DFT results

[DFT (PBEsol)] RhCo₂, slab model of the (001) surface, approx. thickness: 12 Å, orientation: {110} (parent cubic basis), substitution: Pt for outermost Co: E_vac − EF = 5.38 eV
[AM05] (001)-oriented monoclinic Rh₃Te₄ surface (No. 12), 11.8 Å thick film: E_vac − EF = 4.68 eV
[DFT (PBEsol)] (11-20)-oriented hexagonal HfMoN₂ surface (No. 187), 6.0 Å thick film: E_vac − EF = 3.98 eV
[r2SCAN meta-GGA] TaS₂, 2D slab: E_vac − EF = 6.06 eV